Simulation summary

Rh(110)/m-Hf0.5Zr0.5O2(001) (P21/c)/Rh(110) capacitor under short-circuit boundary conditions, 8 cation planes thick, ordered alloy, clamped to the polar phase's lattice, twofold axis a along the polar phase's long axis, fcc Rh strained to fit the film, abrupt single-domain model by LDA on r²SCAN+rVV10 geometries (remark: not checked against measurements) → energy difference ΔE with respect to the equivalent polar-film capacitor -31 meV per formula unit, two-interface and field contribution to the energy versus the polar capacitor 0.10 J/m2
short-circuited Rh(110)/HfO2(100)/Rh(110) capacitor with a tetragonal (P42/nmc) film, 8 cation planes thick, clamped to the polar phase's lattice, pseudocubic indices, fourfold axis in the plane along the polar phase's long axis, fcc Rh strained to fit the film, abrupt single-domain model by RPBE on r²SCAN+rVV10 geometries (remark: not checked against measurements) → energy difference ΔE with respect to the equivalent polar-film capacitor 40 meV per formula unit, two-interface and field contribution to the energy versus the polar capacitor -0.43 J/m2
shorted capacitor of tetragonal (P42/nmc) Hf0.5Zr0.5O2 (100) between O-ended RuO2(100) electrodes, 8 cation planes thick, ordered alloy, clamped to the polar phase's lattice, pseudocubic indices, fourfold axis in the plane along the polar phase's long axis, rutile RuO2 strained to fit the film, abrupt single-domain model by PBEsol on r²SCAN+rVV10 geometries (remark: not checked against measurements; an electrode reconstructed; an energy is sensitive to spin; the reference film became distorted at an interface) → energy difference ΔE with respect to the equivalent polar-film capacitor -8 meV per formula unit, two-interface and field contribution to the energy versus the polar capacitor -0.66 J/m2